First-principles data

polar orthorhombic ZrO2 whose cation sites are 3.12% La and 3.12% Gd, with 1.56% of the O sites vacant to compensate, fully relaxed, one Zr30LaGdO63 special quasirandom structure (SQS), single-domain, x_1 along the long axis and x_3 along P, with P referenced to fluorite by r²SCAN (remark: not checked against measurements) => piezoelectric constant d33 -2.3 pm/V, piezoelectric constant d31 -3.1 pm/V, piezoelectric constant d32 -3.8 pm/V, piezoelectric constant d15 -3.8 pm/V, piezoelectric constant d24 8.5 pm/V, piezoelectric constant d33,f of a clamped film (along c) -4.39 pm/V
polar orthorhombic Hf0.5Zr0.5O2 (space group 29) with cation-site Zn at 3.12% and compensating O vacancies on 1.56% of the O sublattice, fully relaxed, one Zr16Hf15ZnO63 special quasirandom structure (SQS), single-domain, x_1 along the long axis and x_3 along P, with P referenced to fluorite by r²SCAN (remark: not checked against measurements) => piezoelectric constant d33 -1.3 pm/V, piezoelectric constant d31 -3.8 pm/V, piezoelectric constant d32 -2.6 pm/V, piezoelectric constant d15 -3.3 pm/V, piezoelectric constant d24 7.8 pm/V, piezoelectric constant d33,f of a clamped film (along c) -3.17 pm/V
(Zn, W)-codoped w-GaN with Zn on 12.5% and W on 4.17% of cation sites, stress-free, Ga40Zn6W2N48 SQS supercell, one configuration, monodomain by r2SCAN+rVV10 (remark: this method missed its lab check) => piezoelectric constant d33 3.2 pm/V, piezoelectric constant d31 -1.6 pm/V, piezoelectric constant d15 -3.0 pm/V, piezoelectric constant d33,f of a clamped film (along c) 2.30 pm/V
(Zn, Ti)-codoped w-GaN with Zn on 12.5% and Ti on 12.5% of cation sites, stress-free, Ga36Zn6Ti6N48 SQS supercell, one configuration, monodomain by r²SCAN (remark: the same calculation in r2SCAN+rVV10 missed its lab check) => piezoelectric constant d33 3.9 pm/V, piezoelectric constant d31 -1.8 pm/V, piezoelectric constant d15 -2.5 pm/V, piezoelectric constant d33,f of a clamped film (along c) 2.73 pm/V
(In, Gd)-codoped w-AlN with In on 12.5% and Gd on 12.5% of cation sites, stress-free, Al36In6Gd6N48 SQS supercell, one configuration, monodomain by PBEsol (remark: the same calculation in r2SCAN+rVV10 missed its lab check) => piezoelectric constant d33 9.1 pm/V, piezoelectric constant d31 -4.1 pm/V, piezoelectric constant d15 -5.2 pm/V, piezoelectric constant d33,f of a clamped film (along c) 5.88 pm/V
wurtzite Zn0.67Mg0.33O doped with Li on 4.17% of cation sites and charge-compensated by vacancies on 2.08% of the O sites, stress-free, Zn30Mg16Li2O47 SQS supercell, one configuration, monodomain by HSE06 (remark: the same calculation in r2SCAN+rVV10 missed its lab check) => piezoelectric constant d33 14.0 pm/V, piezoelectric constant d31 -6.2 pm/V, piezoelectric constant d15 -8.9 pm/V, piezoelectric constant d33,f of a clamped film (along c) 7.56 pm/V
wurtzite AlN with O on 12.5% of the anion sites and compensating vacancies on 4.17% of the cation sites, stress-free, Al46N42O6 cell, single domain by r²SCAN (remark: the same calculation in r2SCAN+rVV10 missed its lab check) => piezoelectric constant d33 5.4 pm/V, piezoelectric constant d31 -2.5 pm/V, piezoelectric constant d15 -2.7 pm/V, piezoelectric constant d33,f of a clamped film (along c) 4.01 pm/V
cation-codoped polar orthorhombic ZrO2 containing Ga (6.25% of cation sites) and Nb (6.25% of cation sites), fully relaxed, one Zr28Ga2Nb2O64 special quasirandom structure (SQS), single-domain, x_1 along the long axis and x_3 along P, with P referenced to fluorite by r²SCAN (remark: not checked against measurements) => piezoelectric constant d33 -1.9 pm/V, piezoelectric constant d31 -8.5 pm/V, piezoelectric constant d32 -3.3 pm/V, piezoelectric constant d15 -6.9 pm/V, piezoelectric constant d24 12.2 pm/V, piezoelectric constant d33,f of a clamped film (along c) -4.80 pm/V